Computed values

[HISS] a Si vacancy near the interface of pseudomorphic Si on Si0.75Ge0.25(001), 2.1 Å into the Si0.75Ge0.25 from interface 1, at a site bonded to 4 Si (remark: one site in one model; shallow levels aren't counted; a nearby site is lower; a lower state of another sort isn't counted): stable charge state q at EF = EV (Si0.75Ge0.25) = 1 e, stable charge state at the CBM of Si0.75Ge0.25 = -2 e